Simulation summary

r²SCAN+rVV10 predicts that a surface Cu atom (bonded to H and 7 Cu; 0.1 Å above the adsorbate-free surface's top heavy atom) beside the adsorbed product of the step SiH4 → SiH3* + H* on clean Cu(110) surface (adsorbed at an areal density of 0.93/nm²) (remark: the product may have lower forms) has an internuclear distance of the copper-hydrogen bond of 1.63 Å, a minimum Cu–Cu bond length of 2.45 Å and a length of the longest copper–copper bond of 2.53 Å.